Simulation summary

## Ir2O2F3 (space group C2/c), (001) face, 13.6 Å film
PBEsol results
work function: 6.3 eV